GGA-PBEsol predicts that cubic LiMg2Pt in Fm-3m has an average DOS within approximately ±0.2 eV of the Fermi level of 0.365 states/eV per atom, an average electron speed at the Fermi level of 8.133 10⁵ m/s, a G_Hill of 37.36 GPa, a Hill-averaged Young's modulus of 96.34 GPa, an elastic stiffness coefficient c11 of 101.7 GPa and an elastic stiffness coefficient c12 of 63.48 GPa.